Calculated properties

[r²SCAN] SrSbO2Cl in Cmcm, at 300 K: lattice contribution to the thermal conductivity parallel to a = 3.5 W/mK, lattice thermal conductivity along [010] = 1.7 W/mK, lattice thermal conductivity κl in the c direction = 8.7 W/mK
[r²SCAN+U] CrO in Cccm (remark: without LO-TO splitting): highest optical phonon frequency at Γ = 673 1/cm
[r²SCAN] keutschite (AgCu2AsS4): ε∞ = 12.0, ε_ion = 1.98, refractive index = 3.47, birefringence = 0.241, reflectivity below the band gap = 0.305, electronic polarizability αe = 29.2 Å³ per formula unit
[r²SCAN] β-SbO2 in C2/c: one-dimensional r.m.s. amplitude of vibration of antimony atoms at 0 K = 0.031 Å, one-dimensional r.m.s. amplitude of vibration of oxygen atoms at 0 K = 0.055 Å
[r²SCAN+rVV10 and r²SCAN] ordered Mg0.5Zn0.5Se in P3m1: Fröhlich α (electrons) = 0.532, electron polaron binding energy = 19 meV, polaron mass for electrons = 0.18 m₀, hole Fröhlich coupling constant = 1.28, stabilisation energy of the hole polaron = 46 meV, effective mass of the hole polaron = 1.5 m₀
[r²SCAN] ScAs3O9 in Cc: single-crystal elastic constant C11 = 86.8 GPa, single-crystal elastic constant C12 = 32.5 GPa, single-crystal elastic constant C13 = 15.1 GPa, single-crystal elastic constant C22 = 80.8 GPa, single-crystal elastic constant C23 = 25.5 GPa, single-crystal elastic constant C33 = 55.4 GPa
[r²SCAN] hcp Ru in P63/mmc: thermal pressure coefficient along the a axis at 300 K = 6.0 MPa/K, compressive thermal stress along b per unit temperature rise in a fixed cell at 300 K = 6.0 MPa/K, c-axis thermal pressure coefficient at 300 K = 6.7 MPa/K
[r²SCAN and r²SCAN+rVV10] antifluorite K2Se in Fm-3m: ε∞ = 3.08, ε_ion = 2.40, refractive index = 1.75, birefringence = 0.000, reflectivity below the band gap = 0.075, electronic polarizability αe = 10.8 Å³ per formula unit
[HSE06+SOC] B1 scandium phosphide, conduction-band electrons: S at carrier concentration 1e+18 cm⁻³ and T = 300 K = -5 μV/K, S at carrier concentration 1e+19 cm⁻³ and T = 300 K = -5 μV/K, S at carrier concentration 1e+20 cm⁻³ and T = 300 K = -5 μV/K, S at carrier concentration 1e+21 cm⁻³ and T = 300 K = -8 μV/K
[r²SCAN] Bi2MgHfO6 in R3, at 300 K: κL along a in a single 100 nm grain = 1.9 W/mK, b-axis lattice thermal conductivity of a single 100 nm grain = 1.9 W/mK, phonon thermal conductivity in the c direction inside one 100 nm grain = 1.7 W/mK
[r²SCAN+SOC] Ca4PNSe in Cmcm: undoped thermopower S at 600 K with relaxation time inversely proportional to the DOS = -626 μV/K, undoped thermopower S at 900 K with relaxation time inversely proportional to the DOS = -474 μV/K
[r²SCAN+rVV10] SrCaZnAs2 in Cmc21, at 300 K: frequency at 50% cumulative lattice thermal conductivity for 100 nm grains = 61 1/cm, frequency at 90% cumulative lattice thermal conductivity for 100 nm grains = 148 1/cm